Formula & Space group & Case & Theory & Work function [eV] \\
\hline
ZrHfCSi & - & film, in (110) orientation,, about 12 Å thick (on the ordered crystal's own axes), with Ge for the outermost Si & r2SCAN meta-GGA & 4.70 \\
Rh₂BaSb(112̄0) surface & R3̄m & 9.0 Å film & DFT (PBEsol) & 3.47 \\